Relaxed structures from a DFT study of AlHF2 adsorbed on Pt(111)

They can include metastable forms and reference structures, such as a clean host or a free molecule. Learned potentials proposed many of the starting structures, and made any amorphous part.

A slab (AlF2HPt76), relaxed in rev-vdW-DF2 with the first 38 atoms held:
80
Lattice="12.1874 0 0 -6.0937 10.5546 0 0 0 25" pbc="T T F"
Pt 0 0 6
Pt 4.811 0.555 6
Pt 9.622 1.111 6
Pt 2.245 1.667 6
Pt 7.056 2.222 6
Pt -0.321 2.777 6
Pt 4.49 3.333 6
Pt 9.301 3.889 6
Pt 1.924 4.444 6
Pt 6.735 5 6
Pt -0.641 5.555 6
Pt 4.169 6.111 6
Pt -3.207 6.666 6
Pt 1.604 7.222 6
Pt 6.414 7.777 6
Pt -0.962 8.333 6
Pt 3.849 8.888 6
Pt -3.528 9.444 6
Pt 1.283 9.999 6
Pt 3.207 0.37 8.283
Pt 8.018 0.926 8.283
Pt 0.641 1.481 8.283
Pt 5.452 2.037 8.283
Pt 10.263 2.592 8.283
Pt 2.886 3.148 8.283
Pt 7.697 3.703 8.283
Pt 0.321 4.259 8.283
Pt 5.132 4.814 8.283
Pt -2.245 5.37 8.283
Pt 2.566 5.925 8.283
Pt 7.377 6.481 8.283
Pt 0 7.036 8.283
Pt 4.811 7.592 8.283
Pt -2.566 8.147 8.283
Pt 2.245 8.703 8.283
Pt -5.132 9.258 8.283
Pt -0.321 9.814 8.283
Pt 4.49 10.369 8.283
Pt 1.62 0.189 10.549
Pt 11.243 1.294 10.544
Pt 8.674 2.404 10.537
Pt 1.301 2.954 10.549
Pt -1.265 4.067 10.542
Pt 3.54 4.627 10.543
Pt 8.353 5.178 10.539
Pt 0.975 5.737 10.538
Pt 5.787 6.295 10.541
Pt -1.591 6.845 10.538
Pt 3.218 7.409 10.537
Pt -4.156 7.959 10.538
Pt 0.653 8.517 10.541
Pt 5.469 9.075 10.542
Pt -1.913 9.627 10.542
Pt 2.9 10.185 10.539
Pt 6.417 0.74 10.55
Pt 3.855 1.849 10.563
Pt 6.097 3.515 10.551
Pt 0.033 0.011 12.841
Pt 4.866 0.541 12.848
Pt 9.661 1.118 12.836
Pt 7.11 2.232 12.831
Pt -0.288 2.784 12.842
Pt 4.538 3.37 12.848
Pt 9.336 3.898 12.836
Pt 1.941 4.456 12.827
Pt 6.777 5.02 12.833
Pt -0.613 5.559 12.835
Pt 4.199 6.136 12.828
Pt -3.173 6.672 12.834
Pt 1.636 7.228 12.835
Pt 6.445 7.79 12.836
Pt -0.928 8.324 12.828
Pt 3.881 8.899 12.835
Pt -3.509 9.443 12.826
Pt 1.328 9.999 12.834
Pt 2.276 1.673 12.912
Al 3.33 1.789 15.242
F 4.478 0.529 15.361
F 4.171 3.275 15.353
H 2.005 1.644 16.109

A slab (AlF2HPt76), relaxed in rev-vdW-DF2 with the first 38 atoms held:
80
Lattice="12.1874 0 0 -6.0937 10.5546 0 0 0 25" pbc="T T F"
Pt 0 0 6
Pt 4.811 0.555 6
Pt 9.622 1.111 6
Pt 2.245 1.667 6
Pt 7.056 2.222 6
Pt -0.321 2.777 6
Pt 4.49 3.333 6
Pt 9.301 3.889 6
Pt 1.924 4.444 6
Pt 6.735 5 6
Pt -0.641 5.555 6
Pt 4.169 6.111 6
Pt -3.207 6.666 6
Pt 1.604 7.222 6
Pt 6.414 7.777 6
Pt -0.962 8.333 6
Pt 3.849 8.888 6
Pt -3.528 9.444 6
Pt 1.283 9.999 6
Pt 3.207 0.37 8.283
Pt 8.018 0.926 8.283
Pt 0.641 1.481 8.283
Pt 5.452 2.037 8.283
Pt 10.263 2.592 8.283
Pt 2.886 3.148 8.283
Pt 7.697 3.703 8.283
Pt 0.321 4.259 8.283
Pt 5.132 4.814 8.283
Pt -2.245 5.37 8.283
Pt 2.566 5.925 8.283
Pt 7.377 6.481 8.283
Pt 0 7.036 8.283
Pt 4.811 7.592 8.283
Pt -2.566 8.147 8.283
Pt 2.245 8.703 8.283
Pt -5.132 9.258 8.283
Pt -0.321 9.814 8.283
Pt 4.49 10.369 8.283
Pt 1.6 0.189 10.543
Pt 6.414 0.749 10.538
Pt 3.849 1.859 10.538
Pt 8.655 2.414 10.537
Pt 1.278 2.968 10.541
Pt 6.092 3.53 10.542
Pt -1.291 4.078 10.539
Pt 3.525 4.635 10.538
Pt 8.333 5.194 10.543
Pt 0.955 5.742 10.538
Pt 5.773 6.308 10.549
Pt -1.613 6.858 10.541
Pt 3.204 7.41 10.543
Pt -4.18 7.968 10.549
Pt 0.636 8.523 10.541
Pt -1.927 9.635 10.537
Pt 11.226 1.293 10.551
Pt 5.452 9.072 10.564
Pt 2.89 10.182 10.551
Pt 0 0.059 12.848
Pt 4.805 0.583 12.834
Pt 9.601 1.155 12.832
Pt 2.251 1.702 12.827
Pt 7.047 2.249 12.837
Pt -0.328 2.821 12.834
Pt 4.488 3.356 12.835
Pt 9.291 3.92 12.835
Pt 1.919 4.472 12.835
Pt 6.729 5.027 12.841
Pt -0.65 5.582 12.834
Pt 4.168 6.121 12.826
Pt -3.217 6.691 12.841
Pt 1.582 7.239 12.827
Pt -0.973 8.355 12.836
Pt 3.809 8.914 12.848
Pt -3.522 9.461 12.826
Pt 1.259 10.028 12.834
Pt 6.408 7.801 12.914
Al 5.776 8.649 15.243
F -5.909 10.282 15.345
F 4.069 8.627 15.352
H 6.567 7.598 16.135
